Computed values

| compound | case | functional | remark | result |
|---|---|---|---|---|
| amorphous SiO2 with 4.1×10¹⁴ OH/cm² | reaction Mo(MeCp)(CO)2(NO) → Mo(MeCp)(CO)(NO)* + CO (Mo(MeCp)(CO)2(NO) = dicarbonyl(methylcyclopentadienyl)(nitrosyl)molybdenum) at a full inhibitor layer of (dimethylamino)trimethylsilane (bound by SiMe3(NMe2) + H* → SiC3H9* + C2H7N; 2.8 per nm²), surface cell area 1.45 nm², p = 10 Pa | transition-state theory on HSE06-D3(BJ)//r²SCAN+rVV10 | not checked against measurements; one patch of a glass that a learned potential made; the slab has a lower form; with estimated vibrations | Arrhenius activation energy of the surface reaction starting from the adsorbed state at 250 °C 2.50 eV; log10 of the rate constant from the adsorbed state in s⁻¹ at 250 °C -12.1; log10 of the back-reaction rate constant in s⁻¹ at 250 °C 8.6; decadic logarithm of the reaction probability per incident molecule at 250 °C -24.8 |
| clean (110) surface of molybdenum | reaction [C7H5O2]* + MoO2Cl2 → Cl* + [C7H5O2]MoO2Cl* at a full inhibitor layer of benzoic acid (bound by PhCOOH → C7H5O2* + ½ H2; 2.0 per nm²), surface cell area 1.54 nm², p = 10 Pa | transition-state theory on optB88-vdW//r²SCAN+rVV10 | not checked against measurements; a lower path may exist; from a constrained structure, not a true saddle; the top may be a constrained point on the way into the layer; with estimated vibrations | Arrhenius activation energy of the surface reaction starting from the adsorbed state at 400 °C 1.32 eV; log10 of the rate constant from the adsorbed state in s⁻¹ at 400 °C 3.3; log10 of the back-reaction rate constant in s⁻¹ at 400 °C 9.8; log10 of the forward rate per site in s⁻¹ at 400 °C, ignoring the reverse reaction 2.6 |